Ga2NSb (P3m1), at 10 GPa
functional: r2SCAN
V/N: 17 A^3/atom

C7H3F2N (P2_1/m, No. 11)
functional: HSE06+D3(BJ)
calculated E_g: 4.5 eV

Mo-Ru-Co-Ni compound Mo4Ru6CoNi (Cm, No. 8), +0.75% axial strain in the [001] direction
functional: r2SCAN
unit-cell edge length a: 26.09 Å
b: 2.712 Å
c-axis lattice parameter: 4.746 Å
theoretical density: 11.14 g cm⁻³
mean nearest-neighbour distance: 2.617 Å
shortest Ru nearest-neighbour distance: 2.538 Å

NbPtS2Se2 (R3m), at 3 GPa
functional: rev-vdW-DF2
density of states N(E) averaged over approximately E_F ± 0.2 eV: 0.488 states/eV per atom

Ni3Pd3InSn (Pm), -1% biaxial strain in the (010) plane
functional: MACE-MPA-0 (machine-learned potential)
V/N: 15 A^3/atom

Ge2 Pt3 Si1 Zr3 (P-62m, No. 189)
functional: PBEsol
shear modulus (VRH average): 83.05 GPa
E_VRH: 217.5 GPa
C11: 293.1 GPa
C12: 142.3 GPa
C13: 142.6 GPa
C33: 274.6 GPa

Ba1 Mn1 O6 Sr1 V1 (F-43m, No. 216)
functional: PBEsol
net magnetic moment μ: 0.2 μ_B/atom

V-Pt compound V4Pt (Fmmm, No. 69), under an applied pressure of 12 GPa
functional: r2SCAN
Debye temperature from elastic constants: 355.2 K